As2ClCu2F9 (space group P1, no. 1), middle pair
functional: r2SCANh
remark: not the ground state; doubtful: it includes the strain energy of another functional's geometry
interaction energy of the pair (negative for attraction): -0.215 eV

Cl6SbSe11 (space group P1, no. 1), short dopant–dopant distance
functional: optB88-vdW
remark: doubtful: it includes the strain energy of another functional's geometry
interaction energy of the pair (negative for attraction): 0.332 eV